DFT results

With TPSS, we obtain for orthorhombic MoZrV2Si4 (Pmm2, #25) (remark: doubtful: it includes the strain energy of another functional's geometry) a formation energy of -0.31 eV/atom.
With PBEsol, we obtain for orthorhombic Al3PAsSb (Imm2, #44) (remark: doubtful) a mean electron effective mass of 0.33 m_e.
Calculations on orthorhombic Al2B3N4P (Imm2, #44) with PBE yield a formation energy of -0.75 eV/atom.
Calculations on InGa2AsSb2 (I-4m2) with PET-MAD-S 1.6 (machine-learned potential) yield a volume of 28.7 Å³/atom.
With PBE, we obtain for trigonal Sc2GaN3 (P-3m1, #164) (+1% biaxial strain in the (0001) plane) a volume of 11.1 Å³/atom.
Calculations on orthorhombic NiGe (Pnma, #62) (on the lattice of PtGe) with PBEsol yield a density of states within about 0.4 eV of the Fermi level of 0.461 states/eV per atom.
With PBE, we obtain for HfW3Mo2N6 (C2/m) (-1.2% biaxial strain in the (001) plane) a density of states within about 0.4 eV of the Fermi level of 0.375 states/eV per atom, an energy relative to the unstrained cell of 7.024 meV/atom and a mean in-plane stress, positive in tension of -8.497 GPa.
With PBE, we obtain for tetragonal NaLaSn2O6 (P4/mmm, #123) a formation energy of -2.04 eV/atom.
Calculations on hexagonal CdSiN2 (P-6m2, #187) with r2SCAN yield a volume of 12.7 Å³/atom.
Calculations on cubic Sn3SiC4 (P-43m, #215) with PET-OMat-S (machine-learned potential) yield a shear modulus (Hill average) of 100.3 GPa, a Young's modulus (Hill average) of 243.8 GPa, an elastic constant C11 of 235.7 GPa, an elastic constant C12 of 96.22 GPa, an elastic constant C44 of 128.0 GPa and a Poisson's ratio (Hill average) of 0.215.
With SevenNet-l3i5 (machine-learned potential), we obtain for monoclinic Hf4ZrS10 (C2/m, #12) (remark: without LO-TO splitting) a highest zone-center phonon frequency of 353 cm-1.
Calculations on hexagonal AlBNAs (P-6m2, #187) (on the lattice of AlBNP) with PBE+D3(BJ) yield a lowest optical phonon at the zone centre (negative if imaginary) of -202.8 cm⁻¹.